DFT results

- MgZn (space group P6̄m2, hexagonal), +1.5% biaxial (0001) strain at constant perpendicular cell length: PBEsol (remark: without LO-TO splitting) ω_max(Γ) 284 cm^-1
- Sn5S3Se7 (space group P3m1): SevenNet-0+D3(BJ) (machine-learned potential) (remark: without LO-TO splitting) ω_max(Γ) 286 cm^-1
- Ir2Pd2GeSi3 (space group Pm): PET-OMat-S (machine-learned potential) (remark: without LO-TO splitting) ω_max(Γ) 384 cm^-1
- zinc dichloride, ultrathin sheet: PBE+U (remark: without LO-TO splitting) ω_max(Γ) 272 cm^-1